Cs3GaS3 (space group No. 12), (11-1) slab by r²SCAN -> ionization potential (IP) 3.53 eV
ordered CdSe0.5S0.5 (space group No. 115), (112) slab by r²SCAN -> ionization potential (IP) 6.09 eV
CdBe2Te3 (space group Cmc21), (110) surface by r2SCAN+rVV10 -> ionization potential (IP) 5.51 eV
CaMnAlF7 (space group No. 10), (011) slab by GGA-PBEsol -> ionization potential (IP) 5.11 eV
LiScS2 (space group No. 166), (0001) slab by r²SCAN -> ionization potential (IP) 4.41 eV
FeSbO4 (space group I41md), (100) surface by r2SCAN+U -> ionization potential (IP) 7.47 eV
ordered In0.25Ga0.75S (space group No. 64), (001) slab by r2SCAN+rVV10 -> ionization potential (IP) 6.25 eV
Pb3Bi2Te6 (space group R-3m), (0001) surface by r2SCAN+rVV10 -> ionization potential (IP) 5.38 eV
Ba2Zn2BrF7 (space group P21/m), (001) surface by r²SCAN -> ionization potential (IP) 6.39 eV
NaSbSe2 (space group No. 227), (100) slab by r²SCAN -> ionization potential (IP) 4.68 eV
nitrogen(III) fluoride (space group No. 198), (110) slab by r2SCAN+rVV10 -> ionization potential (IP) 8.78 eV
ZnAl2SiN4 (space group I-42m), (102) surface by r²SCAN -> ionization potential (IP) 5.38 eV
clinopyroxene-type lithium metavanadate, (110) slab by r2SCAN+rVV10 -> ionization potential (IP) 8.63 eV
CsAsOF2 (space group No. 19), (100) slab by r²SCAN -> ionization potential (IP) 5.33 eV
HgInPSe (space group No. 160), (11-20) slab by r2SCAN+rVV10 -> ionization potential (IP) 5.53 eV
LiAl2Ti2NbO10 (space group No. 38), (100) slab by r²SCAN -> ionization potential (IP) 6.91 eV